Computed values

## Mo(110) with half a monolayer of O adsorbed at three-fold hollows in a (2×1) pattern, C atom (in C13H17HfO; bonded to 3 H and O) of reacted Hf(MeCp)2Me(OMe) (split into C13H17HfO (on Mo and O) and CH3 (on Mo)), adsorbate coverage of 0.55 per nm²
r²SCAN+rVV10 results
remark: other products may be lower
shortest bond length C-H: 1.09 Å
longest bond length C-H: 1.10 Å
bond length C-O: 1.42 Å
height above the adsorbate-free surface's top heavy atom: 2.0 Å